the filling of voids (a learned potential's choice of filling) predicts that BePr2Sb4 (space group P-4m2, no. 115) has a lithium uptake in atoms per formula unit of 1.
the filling of voids (a learned potential's choice of filling) predicts that NiCrB2O6 (space group R-3, no. 148) (element: Li) has a lithium uptake in atoms per formula unit of 1.
the filling of voids (a learned potential's choice of filling) predicts that NiBaTeO6 (space group P312, no. 149) (element: Li) has a lithium uptake in atoms per formula unit of 1.
the filling of voids (a learned potential's choice of filling) predicts that yavapaiite-type BaMoP2O8 has a lithium uptake in atoms per formula unit of 1.
the filling of voids (a learned potential's choice of filling) predicts that SrCoB2O6 (space group R-3, no. 148) (element: Li) has a lithium uptake in atoms per formula unit of 1.
the filling of voids (a learned potential's choice of filling) predicts that V2Ti2LiO6 (space group C2/m, no. 12) (element: Li) has a lithium uptake in atoms per formula unit of 1.
the filling of voids (a learned potential's choice of filling) predicts that Fe2MgO4 (space group R3m, no. 160) (element: Li) has a lithium uptake in atoms per formula unit of 1.
the filling of voids (a learned potential's choice of filling) predicts that Ga3Ca4 (space group P4/mmm, no. 123) (element: Li) has a lithium uptake in atoms per formula unit of 1.
the filling of voids (a learned potential's choice of filling) predicts that VCrAlO7 (space group P21/c, no. 14) (element: Li) has a lithium uptake in atoms per formula unit of 1.
the filling of voids (a learned potential's choice of filling) gives wolframite-type MoMnO4 a lithium uptake in atoms per formula unit of 1.